First-principles data

DFT (r2SCAN) run on Sr3IrO6 (R-3) finished: effective density of states for holes at room temperature = 1.3e+20 cm^-3, splitting between the top valence band and the next same-spin band = 0.00 eV, E_VBM − E_VBM(opposite spin) = 0.17 eV
DFT (r2SCAN) run on K4ReO5 (#79) finished: effective density of states for holes at room temperature = 5.5e+20 cm^-3, splitting between the top valence band and the next same-spin band = 2.48 eV, E_VBM − E_VBM(opposite spin) = 2.27 eV